{"compound": "Na-Hg compound Na3Hg", "space_group": "Fm-3m, cubic", "method": "r²SCAN", "lowest plasma energy Ep over electric-field directions [eV]": 5.28, "flat-surface solar absorptance [%]": 23, "−ε′/ε″ (800 nm)": 1.12, "reflectance at 800 nm [%]": 77, "T_vis (daylight, 10 nm thick film) [%]": 52, "polarization-dependent reflectance difference (800 nm) [points]": 0}
{"compound": "Li-Mg-Au-In compound LiMgAuIn", "space_group": "F-43m, cubic", "system": "wavelength: 633, thickness: 10", "method": "PBEsol", "lowest plasma energy Ep over electric-field directions [eV]": 7.12, "intermediate-to-maximum principal plasma frequency ratio": 1, "energy width ΔE of the transparent range above the lowest plasmon resonance [eV]": 0.00, "reflectance at 633 nm [%]": 25, "−ε′/ε″ (633 nm)": 0.00, "lightness in CIE L*a*b* colour space": 73}